Simulation summary

alpha-aluminum(III) oxide, complex of Al-site Ca and interstitial Cu (Ca_Al–Cu_i), charge -1, spin 1/2, about C3 symmetry, nucleus: O with 4 Al at 1.85 to 1.99 Å, 3.45 Å from the atom with the most spin, mean of 3 alike / PBEsol on HSE06 geometries (remark: this charge is never the stable one) / Fermi contact hyperfine coupling a_iso of ¹⁷O: -12.7 MHz / ¹⁷O dipolar hyperfine coupling T (A∥ = a_iso + 2T): -0.34 MHz / electric quadrupole interaction constant eQV_zz/h of O-17: 2.45 MHz / spin density integrated over the atom's Voronoi cell: 0.005 electrons
orthorhombic antipolar polymorph of ZrO2 with Pbca symmetry, coherent with the (011) plane of the polar phase at -2% biaxial strain, in its own most stable orientation / r2SCAN+rVV10 (remark: not checked against measurements) / shortest edge length of the pseudo-cubic unit cell: 5.040 Å / second-longest pseudocubic lattice parameter: 5.074 Å / maximum pseudocubic lattice parameter: 5.165 Å
C diffusion along the Σ3 (111)[1-10] symmetric tilt grain boundary in fcc Ir / r2SCAN (remark: this method missed its lab check) / total activation energy for diffusion along [1-10]: 1.20 eV / total activation energy for diffusion along [11-2]: 1.20 eV / change in diffusion activation energy from bulk to boundary (direction of lowest activation energy): -0.34 eV / Q_gb,min − Q_bulk + E_seg: -0.32 eV
amorphous In-Ga-Zn oxide (In:Ga:Zn = 2:3:1), Zn atom (bonded to 4 O; 3.48 Å from the defect) at an O vacancy holding one H (charge +1; as H on metal; the missing O was bonded to 2 Ga and 1 Zn; nearest metals Ga at 1.7 Å, Ga at 1.7 Å, Zn at 2.6 Å, Ga at 3.5 Å and Zn at 3.5 Å) / r2SCAN (remark: not checked against measurements; a learned potential made the glass; includes a lasting rearrangement of the glass; without the cell's charged background, about 0.2 eV higher per unit of positive charge; with the core hole its sign may differ) / Zn 1s binding energy shift without final-state effects, relative to the Zn average in the defect-free film: -0.14 eV / initial-state ΔBE(Zn 1s) vs. the same atom without the defect: -0.35 eV
amorphous InGaZnO4 with a surface OH density of 6.9 nm⁻², band of the symmetric C-H stretch of CH3 bonded to C (one mode per cell) at the reacting site after the step O-H* + ZnEt2 → O-ZnEt* + C2H6, cell covering 1.2 square nanometres / r2SCAN+rVV10 (remark: one small patch, and a learned potential made the glass; the product may have lower forms) / average bond length for the stretching mode: 1.096 Å
O₂Si≡Si• centre near the SiO2/Si(111) interface, 1.4 Å into the amorphous SiO2 from interface 1, total charge 0, reaction: Si-H → bare Si + H in a nearby bond / r2SCAN + harmonic transition-state theory (remark: one path at one site in one model; only H's modes are counted, with one too many at the saddle; no tunnelling; the same calculation in HSE06 missed its lab check) / forward-rate isotope ratio, H over D, at T = 125 °C: 1.3 / forward-rate isotope ratio, H over D, at T = 400 °C: 1.1
SiHCl3* → SiCl3* + H* on Mo3Si(110), Si-terminated, 3.7 N(CH3)2 nm⁻² precoverage, 1.35 nm² of surface per periodic cell / RPBE//rev-vdW-DF2 (remark: the layer rearranges into a higher form than its reference, and a lower one may exist; the search may have missed a lower arrangement of the layer; the reactant is unbound in this method, so this means little) / activation energy from the adsorbed reactant: 1.25 eV
SiH3SiHSiH3 adsorbed on Si-terminated CoSi2(111) precovered with 2.7 Me-amd per nm², 1.49 nm² cell, Me-amd: N,N'-dimethylacetamidinate / rev-vdW-DF2 (remark: the layer has a lower arrangement that the search missed) / net adsorbate charge (Bader partitioning of the electron density): -0.26 e / ΔΦ (after minus before adsorption): 0.61 eV / ω_max of the adsorbate (harmonic): 2147 1/cm
substrate-free ZrO2 film 6 cation layers thick, cut parallel to the (-111) plane of the monoclinic P21/c crystal, lutetium doping in the outermost cation plane, 2 Lu in place of Zr plus 1 O vacancy per 44 Å², bare surfaces / r2SCAN on r2SCAN+rVV10 geometries (remark: the same calculation in r2SCAN+rVV10 missed its lab check) / segregation energy of Lu from the film's middle, negative if favorable: -0.741 eV per Lu
gas-phase activation of CH4 by Rh(Me-amd)(CO)2 to give the oxidative addition product RhH(Me-amd)(CH3)(CO)2, Me-amd: N,N'-dimethylacetamidinate / ωB97X-D3(BJ) / activation entropy at 298 K and 1 bar relative to the separated reactants on the singlet surface: -129.9 J/(mol K) / ZPE correction to the singlet barrier height measured from the isolated reactants: -4.2 kJ mol⁻¹
a CuInP2S6-type monolayer of CuInP2Se6, at +2% biaxial strain, relaxed from a polar start, dipole pointing up / r2SCAN+rVV10 (remark: not checked against measurements) / shortest In-Se bond distance (In coordination number 6): 2.73 Å / maximum In–Se bond length for In with coordination number 6: 2.89 Å / d_Cu–Se for Cu with CN = 3: 2.36 Å
protonolysis reaction MoF6(g) + CH3CH2OH(g) → Mo(CH3CH2O)F5(g) + HF(g) / r2SCAN-D4//ωB97X-D3(BJ) (remark: the same calculation in ωB97M-V missed its lab check on activation energies) / activation enthalpy at 298 K relative to the separated reactants on the singlet surface: 24.8 kJ mol⁻¹